When NiNd₂O₄ in Fmmm (at a pressure of 5 GPa) is calculated with GGA-PBEsol, the longest distance from Nd to its first shell of neighbours is 2.680 Å and the change in volume is -2.757 %.